CoNi2Cu (Pmm2), (110) surface, 8.0 Å film by DFT (PBEsol) => total magnetic moment per atom 0.71 μB/atom